Computed values

Crystal, Space group, Case, Theory, Remark, Result
amorphous In-Ga-Zn oxide (In:Ga:Zn = 2:1:2), -, "In atom (bonded to 5 O; to 6 O without the defect; 2.66 Å from the defect) at an O vacancy (charge 0; the missing O was bonded to 1 In and 2 Ga; nearest metals Ga at 1.6 Å, Ga at 1.6 Å, In at 2.7 Å, Ga at 3.2 Å and Zn at 3.3 Å)", DFT-r2SCAN, not checked against measurements; a learned potential made the glass; with the core hole its sign may differ, initial-state In 1s core-level binding energy shift relative to the In average in the defect-free film -0.09 eV; initial-state chemical shift of the In 1s XPS binding energy from the same atom's defect-free value -0.13 eV
"O vacancy near the interface of SiO2 on 4H-SiC, polar (0001)/(000-1) faces", -, "0.9 Å into the amorphous SiO2 from interface 1, the Si face, (0001), of 4H-SiC against SiO2, total charge +1, reaction: Si-H-Si → Si-Si + H on a nearby anion", HISS + transition-state theory with a kT/h prefactor, one path at one site in one model; not checked against measurements, log10 of the ZPE-corrected forward rate constant in s⁻¹ at 125 °C -19.4; log10 of the ZPE-corrected forward rate constant in s⁻¹ at 400 °C -6.0
"adsorbed SiF2CH3 on tetragonal MoSi2(112) (Si termination, 14.5 F/nm² preadsorbed)", -, 1.24 nm² cell, rev-vdW-DF2, "the surface itself rearranges; the layer rearranges into a higher form than its reference, and a lower one may exist; an adsorbed state may be short-lived; the layer has a lower arrangement that the search missed; may include a further rebuilding of the surface", shortest silicon-silicon bond from adsorbate to surface 2.47 Å; C-H bond length of the adsorbed species 1.10 Å; C-Si bond length of the adsorbed species 1.85 Å; Si-F bond length of the adsorbed species 1.60 Å
Ru(0001) (clean surface), -, "reaction [C6H5N]H* + RuCp2 → [C6H5N]Ru(C5H5)* + CpH (RuCp2 = bis(cyclopentadienyl)ruthenium) at a full inhibitor layer of aniline (bound by aniline → C6H6N* + ½ H2; 1.9 per nm²), 1.57 nm² cell", r²SCAN+rVV10, not checked against measurements, "E_TS − E(separated reactants) 1.65 eV; activation energy E_a referenced to the adsorbed state 2.58 eV; reaction energy from the separated reactants to the adsorbed products 0.99 eV; reaction energy including product desorption, relative to the separated reactants -0.04 eV"
non-polar orthorhombic HfO2 (space group Pbcn) doped with 3.12 cat.% Ba and charge-balanced by oxygen vacancies on 1.56% of oxygen sites, -, "clamped to the polar phase's (001) plane at 0% biaxial strain, in its own lowest orientation, one quasi-random Hf31BaO63 cell", r²SCAN+rVV10, not checked against measurements, energy above the polar Pca2_1 film 85.8 meV per formula unit
CuAl2, I4/mcm, "freestanding (110) thin film (t = 2.83 nm), 27 atomic layers, both faces Al-terminated and cut 0.77 Å above the next Cu layer, 300 K, current along [1-1-1]", PBEsol on rescaled r²SCAN geometries, not checked against measurements, Sharvin conductance per width G_Sh/W at a Fermi-level offset of -0.2 eV 31.8 G₀/nm; Sharvin conductance per width G_Sh/W at a Fermi-level offset of -0.1 eV 31.7 G₀/nm; Sharvin conductance per width G_Sh/W at a Fermi-level offset of +0.1 eV 31.4 G₀/nm; Sharvin conductance per width G_Sh/W at a Fermi-level offset of +0.2 eV 30.5 G₀/nm
the gas-phase reaction GeMe3(iPr) → GeHMe3 + propene, -, -, PBE0-D3(BJ), not checked against measurements, "enthalpy of reaction at 298 K 113.1 kJ mol⁻¹; reaction entropy ΔS_r (298 K, 1 bar) 164 J/(mol K)"
Si–O bond cleavage in the silicon oxynitride cluster model Si(NH2)2(OH)-OSiH3 by HF2⁻ in aqueous solution, -, "3 further explicit waters, etchant at 1 mol/L, a second alternative to the lowest path found, associative path", LC-ωPBE-D3(BJ)/SMD//B3LYP-D4, this method missed its lab check, Δ‡G at 25 °C (greatest increase from the reactants or any preceding local minimum) 83.4 kJ mol⁻¹
amorphous InGaZnO4, -, "O atom (neighbours Zn at 2.09 Å (which has 5 O), Ga at 2.11 Å (5 O), In at 2.14 Å (5 O), In at 2.18 Å (5 O)), defect-free, quenched sample 2, 1 eV broadening, energy scale calibrated to ZnO's measured peak", r²SCAN with a full core hole, such values missed their lab check; a learned potential made the glass, photon energy of the 5th of 5 absorption maxima at the oxygen K edge 545.5 eV
amorphous In2O3 with an amorphous HfO2 overlayer, -, In atom (bonded to 4 O at 2.00 to 2.09 Å; 3.4 Å into the amorphous In2O3 from the interface) in a stack, PBEsol ΔSCF on HSE06 geometries, atoms' shifts narrowly missed their lab check; one small model of the interface, core-level shift (CLS) of In 3d from its mean binding energy at interior sites of the amorphous In2O3 0.20 eV; initial-state contribution to the In 3d core-level shift relative to the mean line inside the amorphous In2O3 0.22 eV; core-hole screening contribution to the In 3d shift with respect to the average line in the interior of the amorphous In2O3 -0.02 eV
NHCHCHN(ads) → NCHCHN(ads) + H(ads) on NiAl(110) with mixed Al/Ni termination, -, -, r²SCAN+rVV10//rev-vdW-DF2, the same calculation in rev-vdW-DF2 missed its lab check, forward activation barrier from the adsorbed reactant 1.06 eV
chlorine incorporated in place of oxygen in an amorphous In-Zn-O network (In-to-Zn ratio of 1 to 2), -, "at an O site originally bonded to Zn at 1.88 Å, In at 2.03 Å, In at 2.05 Å, Fermi level at the conduction band minimum, against ½Cl2 and ½O2", DD-PBE0, "a learned potential made the glass; not checked against measurements; one site in one model; the ion has left its site, so it's more like an interstitial near a neutral vacancy; includes a lasting rearrangement of the glass", formation energy at charge -1 2.26 eV
reaction H2* → 2 H* on Al-terminated γ-TiAl(110), -, -, RPBE//rev-vdW-DF2, not checked against measurements, "reaction energy E_rxn, non-interacting separate adsorbates -0.81 eV"
the reactant complex of the gas-phase abstraction CoCl2 + H → CoCl + HCl, -, triplet, ωB97M-V//ωB97X-D3(BJ), not checked against measurements, enthalpy relative to the separated reactants at 298 K -109.1 kJ mol⁻¹
an isolated pair of neutral Rb and I atoms, -, lowest electronic state found, scalar-relativistic r²SCAN, -, E(HOMO) at a distance of 2.2 Å -4.06 eV; E(HOMO) at a distance of 2.4 Å -4.58 eV; E(HOMO) at a distance of 2.6 Å -4.87 eV
hydrolytic cleavage of the silicon–carbon bond of the low-k organosilicate model compound Si(CH3)2(OH)-CH3 by H3O⁺ in aqueous acid, -, "3 further explicit waters, etchant at 1 mol/L, dissociative path", PBE0-D3(BJ)/SMD//B3LYP-D4, "this method missed its lab check; no saddle was found, so a constrained structure stands in for it; probably too high, as the hydronium must stay beside the bond", "third transition-state free energy at 25 °C for silicon–oxygen bond formation with hydrogen transfer, referenced to infinitely separated reactants 123.9 kJ mol⁻¹"
the reaction TiCpCl* → TiCl* + (Cp)* on Si-terminated C54-TiSi2(111) precovered with 8.8 Si per nm², -, 1.36 nm² cell, harmonic transition-state theory on r²SCAN+rVV10//rev-vdW-DF2, the same calculation in rev-vdW-DF2 missed its lab check on clean surfaces' barriers; the saddle is mainly another motion than the bond's breaking, "log10(k_f/s⁻¹) at 200 °C -0.4; log10(k_f/s⁻¹) at 300 °C 2.0; log10(k_f/s⁻¹) at 400 °C 3.7; log10 of the reverse rate constant in s⁻¹ at 300 °C, per site at unit coverages 8.9"
gas-phase dissociative ionization e⁻ + MoO2(NMe2)2 → MoO(NMe2)2 + O⁺ + 2 e⁻, -, -, B2GP-PLYP-D3(BJ)//ωB97X-D3(BJ), not checked against measurements, thermodynamic threshold (T = 0 K) 20.57 eV
gas-phase dissociative ionization e⁻ + NEtMe2 → NMe2⁺ + C2H5 + 2 e⁻, -, parent molecule: ethyldimethylamine, r²SCAN-D4//ωB97X-D3(BJ), "a ground state's spin is unsure; the ion is taken intact, though it has a lower isomer", thermodynamic threshold (T = 0 K) 11.46 eV
product complex of the gas-phase protolysis Mo(CH2CHCH2)Cp(CO)2 + HI → MoCpI(CO)2 + CH3CHCH2, -, singlet, r²SCAN-D4//ωB97X-D3(BJ), not checked against measurements, enthalpy relative to the separated reactants at 298 K -84.3 kJ mol⁻¹
"ClF3 bound to hydroxylated monoclinic ZrO2(-111), areal density of bridging OH 4.5/nm²", -, "coverage 0.75 per nm², reacted: split into FCl (on O) and 2 × F (on Zr), 2 Cl-F bonds opened", rev-vdW-DF2//r²SCAN+rVV10, not checked against measurements; other products may be lower, "energy of reactive adsorption from the gas phase, negative for exothermic adsorption -2.76 eV"
amorphous SiO2 with 4.1 OH per nm², -, "reaction O-H* + SiMe2(nBu)(NMe2) → O-SiMe2(nBu)* + HNMe2 (SiMe2(nBu)(NMe2) = butyl(dimethylamino)dimethylsilane), 1.45 nm² cell, gas at 10 Pa", transition-state theory on r²SCAN+rVV10, this method missed its lab check on sticking probabilities; one patch of a glass that a learned potential made; the slab has a lower form; with estimated vibrations, "Arrhenius activation energy at 250 °C, relative to the adsorbed state 0.65 eV; log10 of the attempt frequency for reaction from the adsorbed state in s⁻¹ at 250 °C 11.9; log10 of the forward rate constant from the adsorbed state (s⁻¹) at 250 °C 5.5; log10(k_−1/s⁻¹) for the reverse step at 250 °C 6.5; log10 of the reaction probability per surface collision at 250 °C -3.1"
solid Ga2(C6H12NO)2(Me)4 (C6H12NO has SMILES CC([O-])=NC(C)(C)C), -, "molecular crystal, space group P-1, hypothetical packing copied from the Al analogue", r²SCAN-D4//rev-vdW-DF2, "the same calculation in rev-vdW-DF2 missed its lab check on differences between like compounds; melting and decomposition are ignored; this method overstates metal-organics' vapor pressures, on average over tenfold; a free molecule has an imaginary mode", log₁₀[p_vap(-25 °C)/Pa] 0.0; log₁₀[p_vap(25 °C)/Pa] 2.7; log₁₀[p_vap(75 °C)/Pa] 4.6; subl. temp. (VP = 1 mmHg) 286 K
breakup of the loosely bound anionic complex RuF2(CO)4⁻ into free F⁻ and neutral RuF(CO)4 in vacuum, -, -, ωB97M-V//ωB97X-D3(BJ), not checked against measurements, 0 K dissociation energy 2.18 eV
"amorphous mixed oxide of indium, gallium and zinc in the atomic proportions 1:3:2", -, "Ga atom (bonded to 4 O; 3.78 Å from the defect) at an O vacancy holding one H (charge +1; as H on metal; the missing O was bonded to 1 In, 1 Ga and 1 Zn; nearest metals Zn at 1.8 Å, In at 2.2 Å, Ga at 2.7 Å, Zn at 3.3 Å and Zn at 3.7 Å)", DFT-r2SCAN, such values missed their lab check; a learned potential made the glass, ⁷¹Ga NMR quadrupolar coupling parameter C_Q -9.6 MHz; η_Q 0.57
AlH(Me-amd) adsorbed on Al/Rh-terminated RhAl(110), -, "Me-amd: N,N'-dimethylacetamidinate", rev-vdW-DF2, -, q_ads (Bader) 0.94 e; ΔΦ upon adsorption (1 adsorbate per 1.01 nm²) -1.57 eV; upper end of the adsorbate's harmonic vibrational spectrum 3053 cm⁻¹
"CH3F adsorbed on Si(111), with one H on each top Si atom", -, "coverage 0.87 per nm², intact", ωB97M-V//r²SCAN+rVV10, not checked against measurements, "electronic adsorption energy ΔE_ads, exothermic negative -0.17 eV"
"slab model of the orthorhombic Pca21 HfO2 (101) surface (free-standing, 8 cation layers)", -, "polar axis c, with 3 × (O added as a peroxide) on each face per 36 Å² cell", r²SCAN+rVV10, not checked against measurements; it may have no barrier to the lower form; only metastable, ECoN in cation layer 1 (numbered from the positive face of the polarization) 6.8; ECoN in cation layer 2 (numbered from the positive face of the polarization) 6.5; ECoN in cation layer 3 (numbered from the positive face of the polarization) 6.4; ECoN in cation layer 4 (numbered from the positive face of the polarization) 6.5; ECoN in cation layer 5 (numbered from the positive face of the polarization) 6.4; ECoN in cation layer 6 (numbered from the positive face of the polarization) 6.6
COOH* dissociation into CO* and OH* on Rh(111), -, -, harmonic transition-state theory on rev-vdW-DF2, this method missed its lab check on barriers, "log10(k_f/s⁻¹) at 200 °C 8.4; log10(k_f/s⁻¹) at 300 °C 9.3; log10(k_f/s⁻¹) at 400 °C 10.0; log10 of the reverse rate constant in s⁻¹ at 300 °C, per site at unit coverages 3.7"
gas-phase protolysis Pt(CH3)2(cod) + CH3OH → Pt(CH3O)(CH3)(cod) + CH4, -, "cod: 1,5-cyclooctadiene", ωB97X-D3(BJ), -, ΔS of reaction at 1 bar and 298 K -31.9 J/(mol K); zero-point energy correction to the reaction enthalpy -0.8 kJ mol⁻¹
amorphous In-Ga-Zn oxide (In:Ga:Zn = 10:1:1), -, "In atom (bonded to 6 O; 3.89 Å from the defect) at an O vacancy (charge +2; the missing O was bonded to 2 In and 1 Zn; nearest metals In at 2.1 Å, Zn at 2.2 Å, In at 2.6 Å, In at 3.3 Å and In at 3.4 Å)", HSE06 on r²SCAN geometries, "such values missed their lab check, which had only other elements; a learned potential made the glass", C_Q (e²qQ/h) of ¹¹⁵In 242 MHz
amorphous In-Ga oxide (In:Ga = 1:5), -, "O atom (bonded to 1 In and 2 Ga; 2.70 Å from the defect) at interstitial H (charge -1; as a hydroxyl; nearest metals Ga at 2.5 Å, In at 2.6 Å, Ga at 2.7 Å, Ga at 3.0 Å and Ga at 3.1 Å)", DFT-r2SCAN, "such values missed their lab check; a learned potential made the glass; metals trap two of the electrons, and in HSE06 such forms are almost never as stable as charge +1", ¹⁷O C_Q 4.63 MHz; η_Q 0.68